Calculated properties

We ran HSE06 + transition-state theory with r²SCAN prefactors on an O vacancy in amorphous In-Sn-Zn oxide (In:Sn:Zn = 1:1:1) (mean over sites) (remark: a learned potential made the glass; not checked against measurements) and found that its log10 of the lowest-barrier hop's rate per second (charge +2, the vacancy moves, at 100 °C) is 5.0, its log10 of the lowest-barrier hop's rate per second (charge +2, the vacancy moves, at 250 °C) is 7.3 and its log10 of the lowest-barrier hop's rate per second (charge +2, the vacancy moves, at 400 °C) is 8.5.